Simulation summary

tetragonal VCuCd2 (P4/mmm) by r2SCAN -> E_f 0.2 eV atom⁻¹
15R-carborundum (R3m), +0.75% shear, axes [11-20] and [1-100] by PET-OMat-S (machine-learned potential) -> E_strain 0.328 meV/atom, τ_shear 1.377 GPa